DFT results

Ba<sub>2</sub>InTeSe<sub>5</sub> in Cmc2<sub>1</sub>, No. 36 by r²SCAN+rVV10 -> field gradient Vzz (In) -3.03 ×10²¹ V/m², field gradient's asymmetry (In) 0.42, quadrupole coupling size (In) 56.5 MHz, highest NQR line (In) 9.29 MHz, field gradient Vzz (Te) -56.1 ×10²¹ V/m², field gradient's asymmetry (Te) 0.17
BaVN2 in Cmce by r2SCAN -> field gradient Vzz (Ba) -13.8 ×10²¹ V/m², field gradient's asymmetry (Ba) 0.27, quadrupole coupling size (Ba) 78.7 MHz, highest NQR line (Ba) 39.8 MHz, field gradient Vzz (V) -5.99 ×10²¹ V/m², field gradient's asymmetry (V) 0.86